{"compound": "FeNbTe2Se2", "space_group": "P-6m2", "method": "rVV10", "lowest q = 0 optical phonon frequency ν_opt (minus sign if imaginary) [cm-1]": 14.24}
{"compound": "Zr3GeO8", "space_group": "No. 121", "method": "HSE06@PBE", "calculated band-gap energy [eV]": 6.0}
{"compound": "ZrOS", "space_group": "No. 119", "method": "BLYP", "remark": "doubtful: the gap is so narrow that the bands may be inverted", "effective mass of electrons [mₑ]": 0.19}
{"compound": "ordered Hf0.5Ti0.5N", "space_group": "No. 123", "system": "under an applied pressure of 5 GPa", "method": "r2SCAN+rVV10", "near-Fermi-level density of states (DOS, window half-width ≈ 0.2 eV) [states/eV per atom]": 0.377, "mean Fermi velocity ⟨vF⟩ [10⁵ m/s]": 7.940}
{"compound": "LaFe2Si2", "space_group": "No. 139", "method": "GGA-PBE", "E_form [eV/atom]": -0.6}
{"compound": "AuGa2", "space_group": "Fm-3m", "method": "GGA-PBEsol", "compression modulus [GPa]": 87}
{"compound": "ZrNBr", "system": "sheet, -1% biaxial strain in its plane", "method": "SevenNet-l3i5+D3(BJ) (machine-learned potential)", "E_strained − E_unstrained [meV/atom]": 2.364, "average in-plane stress (tensile positive) [N/m]": -1.535}
{"compound": "PbBi", "space_group": "P-6m2", "method": "PET-OMAD-S (machine-learned potential)", "volume per atom [A^3/atom]": 30}
{"compound": "Fe7Ni", "space_group": "No. 229", "system": "(111) biaxial strain, ε = +0.8%", "method": "GGA-PBE", "lattice constant a [Å]": 5.742, "ρ_calc [g/cm3]": 7.888, "mean NN distance [Å]": 2.467, "minimum first-shell coordination distance d_min of Fe [Å]": 2.467, "maximum first-shell bond length around iron [Å]": 2.493, "out-of-plane strain normal to (111) [%]": -0.394}
{"compound": "Fe3Co2Pt", "space_group": "No. 164", "system": "sheared by +3.38% between the [11-20] and [0001] axes", "method": "GGA-PBEsol", "mean NN distance [Å]": 2.419, "minimum first-shell coordination distance d_min of Co [Å]": 2.383, "maximum first-shell bond length around cobalt [Å]": 3.072}
{"compound": "ZnSiN2", "space_group": "No. 160", "method": "GGA-PBE", "effective mass of electrons [mₑ]": 0.23}
{"compound": "GeSi2N4", "space_group": "No. 6", "system": "under uniaxial strain of -3% in the [001] direction, other dimensions fixed", "method": "GGA-PBE", "mean NN distance [Å]": 1.747, "minimum first-shell coordination distance d_min of Si [Å]": 1.722, "maximum first-shell bond length around silicon [Å]": 1.770}